Simulation summary

crystal	symmetry	system	theory	remark	result
IrBiO4	P21/c	(001) surface, 11.0 Å film	r²SCAN	-	electronic density of states near the Fermi level (within about 0.2 eV) 0.555 states/eV per atom
(010) monoclinic Ba2ZnNAs surface	P21/m	6.2 Å film	r²SCAN	-	CBM depth below vacuum 2.55 eV
Bi2AsTe	R-3m	-	HISS	-	calculated E_gap 0.00 eV
cubic CdZrF6	Fm-3m	F(i)^{0}, 32-atom cell, from the pure elements	r2SCAN+D3(BJ)	-	E_f 1.31 eV
(110) tetragonal MgSc4Ag5 surface	P4/mmm	9.4 Å film	r2SCAN+D3(BJ)-ATM	-	surface energy σ 1.32 J m⁻²
hexagonal Fe3GeTe2	P63/mmc	2D slab, 2 layers	r2SCAN+D3(BJ)	-	WF 4.60 eV
trigonal ScZrSnC	P-3m1	-	r²SCAN	-	electronic density of states near the Fermi level (within about 0.4 eV) 0.371 states/eV per atom
monoclinic InSb3S6	P21/m	2D slab, 1 layer	HISS+SOC	-	CBM depth below vacuum 4.47 eV
LaTlI	-	Ra(La) in a sheet, 1 in 8	HISS	doubtful	calculated maximum gap around the Fermi energy 0.501 eV; net spin magnetisation per cell 0.500 μ_B; highest spin moment of any atom 0.037 μ_B
rhombohedral Y2Ni2Se	R-3m	-	PET-OMat-S (machine-learned potential)	-	modulus of rigidity (Hill average) 29.30 GPa; VRH-averaged elastic modulus E 78.33 GPa; elastic stiffness c11 122.0 GPa; elastic stiffness c12 74.73 GPa; elastic stiffness c13 52.81 GPa; elastic stiffness c33 117.5 GPa
AlSF	P3m1	-	r2SCAN+D3(BJ)	-	atomic volume 18.9 Å³ per atom
(11-20) hexagonal LiBeAs surface	P63mc	3.8 Å film	HSE06+BSE	-	Eb (lowest direct exciton) 0.854 eV; E_opt (first bright exciton) 1.344 eV
(001) monoclinic Co2Cu5 surface	C2/m	7.6 Å film	HSE06	-	electronic density of states near the Fermi level (within about 0.2 eV) 0.280 states/eV per atom; spin polarization near the Fermi level -11.71 %; highest spin moment of any atom 1.994 μ_B
monoclinic HfTi5C3	C2/m	Zr(Hf), 1 in 4	HSE06	-	electronic density of states near the Fermi level (within about 0.4 eV) 0.433 states/eV per atom
(100) tetragonal CoPdNi2 surface	I-4m2	8.9 Å film	GGA-PBEsol	-	WF 4.97 eV
(110) tetragonal Ti5NiGa4 surface	P4/mmm	5.9 Å film	MACE-MPA-0 (machine-learned potential)	-	surface energy σ 1.56 J m⁻²
Rb2CdF4	I4/mmm	-	PET-MAD-S 1.6 (machine-learned potential)	-	bulk modulus K 44 GPa
(100) tetragonal TiNb2Ga2 surface	P4/mbm	13.6 Å film	mBEEF	-	WF 3.96 eV
rhombohedral SrPuO4	R-3m	S(O) (4-fold site), 1 in 16	GGA-PBEsol	doubtful	electronic density of states near the Fermi level (within about 0.4 eV) 0.650 states/eV per atom; spin polarization near the Fermi level 99.93 %
monoclinic Hf6Fe5Ni	C2/m	Zn(Fe) (site 2 of 3), 1 in 10	r²SCAN	-	spin polarization near the Fermi level 5.93 %; highest spin moment of any atom 1.290 μ_B
tetragonal SnS2	I41/amd	Be(Sn), 1 in 8	r²SCAN	doubtful: it includes the strain energy of another functional's geometry	ΔE_sub 1.97 eV
Ca2YAu2AgIn3	Amm2	(010) surface, 6.8 Å film	GGA-PBEsol	-	WF 3.09 eV
triclinic Mn3Fe6Co2Ni4	P-1	-	MEAM (force field)	-	modulus of rigidity (Hill average) 57.10 GPa; VRH-averaged elastic modulus E 154.5 GPa; Γ-point frequency of the computational cell's topmost phonon branch 282.0 cm^-1; enthalpy of mixing ΔH_mix from the R-3m end members MnFe2Co2 and MnFe2Ni2 -3.159 meV per atom; Poisson's ratio νH in the Hill approximation 0.353; longitudinal acoustic velocity (polycrystalline average) 5.560 km/s
monoclinic BaPtGa3	C2/c	Cd(Ga) (5-fold site), 1 in 18	r2SCAN+SOC	-	electronic density of states near the Fermi level (within about 0.4 eV) 0.441 states/eV per atom